Calculated properties

HfMo2Se8 (P-3m1, trigonal) / r2SCAN+D3(BJ) (remark: doubtful) / CBM effective mass: 0.76 m0
CaLu2O4 (Fd-3m, cubic) / TPSS / CBM effective mass: 0.38 m0
CaAs2O4 (I4/mmm, tetragonal) / PBEsol / CBM effective mass: 0.24 m0
Nb4Ir4Ga2BiSb (I-4) / HSE06 (remark: doubtful) / CBM effective mass: 0.28 m0
Ca2TeF2 (P-3m1, trigonal) / r2SCAN+SOC / CBM effective mass: 0.55 m0
NaMgAsO4 (I-4, tetragonal) / HSEsol / CBM effective mass: 0.47 m0
Cd3S2Te (Cm, monoclinic), (001) biaxial strain, ε = +1.5% / r²SCAN / CBM effective mass: 0.12 m0
ordered Mg0.25Cd0.25Hg0.5Se (P-1, triclinic), (010) biaxial strain, ε = -1.2% / r²SCAN / CBM effective mass: 0.32 m0
ordered HfSn0.5Si0.5O4 (P2/m, monoclinic) / PBEsol / CBM effective mass: 0.45 m0
Ge2H2Cl4 (P2_1/c, monoclinic) / r2SCAN+rVV10 / CBM effective mass: 1.91 m0
CO2 (Pbcn, orthorhombic) / rMS-RPBEl / CBM effective mass: 0.75 m0
C6H9N5Pd (P-1, triclinic), 2 GPa / HSE06+D3(BJ) (remark: doubtful) / CBM effective mass: 4.25 m0